Calculated properties

According to r2SCAN+rVV10 with HSE06 band edges, La3TaO7(110) on an ε-GaSe(0001) substrate has a ΔEv (film relative to the substrate) of -0.336 eV and a ΔEc (film relative to the substrate) of 2.81 eV.

At the r2SCAN+rVV10 level, P63/mmc Mg(0001) on Pnma PdGe(011) shows a work of separation (WoS) of 1.73 J/m², a shortest interatomic distance across the interface of 2.56 Å and a contact potential difference of -0.873 eV.

According to r2SCAN+rVV10, Pd(111)/Sr2SnS4(010) has a shortest interatomic distance across the interface of 2.23 Å and a dipole-induced potential shift at the interface of 2.21 eV.

According to r2SCAN+rVV10, Mo(110)/LaSn3(110) has a work of separation (WoS) of 2.71 J/m², a shortest interatomic distance across the interface of 2.70 Å and a contact potential difference of 0.304 eV.

According to r2SCAN+rVV10, PtCoO2(01-12)/InGaO3(11-20) has a shortest interatomic distance across the interface of 1.95 Å and a dipole-induced potential shift at the interface of 0.495 eV.

At the r2SCAN+rVV10 with HSE06 band edges level, a HfS2/InSe van der Waals heterostructure (remark: this method failed a lab check: barrier for holes) shows a ΔEv (bottom layer relative to the top layer) of 0.395 eV.

According to r2SCAN+rVV10, PtSb(10-10)/AlGa3N4(010) [wurtzite (11-20)] (remark: this method failed a lab check: work of separation) has a work of separation (WoS) of 1.09 J/m².

At the r2SCAN+rVV10 with HSE06 band edges level, Fm-3m Pt(111) on Cmc21 Mg2PN3(100) (remark: this method failed a lab check: a barrier's change between two metals on one substrate) shows an Ec − EF at the interface of 3.38 eV and an EF − Ev at the interface of 1.77 eV.